Computed values

Formula & Functional & Remark & Activation barrier from the adsorbed reactant [eV] \\
\hline
surface reaction BF(ads) → B(ads) + F(ads) on Mo(110) & rev-vdW-DF2 & this method missed its lab check & 1.44 \\
the reaction CH2CHC* → CHCHC* + H* on Ru(0001) & RPBE//rev-vdW-DF2 & - & 0.38 \\